Calculated properties

formula & symmetry & method & remark & enthalpy of formation [eV/atom] \\
\hline
Na6O2ClI & P4/mmm & MACE-MPA-0 (machine-learned potential) & - & -1.46 \\
Ti4NbZr3Si8 & Pmm2 & revPBE & doubtful: it includes the strain energy of another functional's geometry & -0.48 \\
Pb2Ru3La & P6/mmm & vdW-DF2 & doubtful: it includes the strain energy of another functional's geometry & 0.48 \\
La2Pd3IrSi4 & P4mm & DFT (PBE) & - & -0.95 \\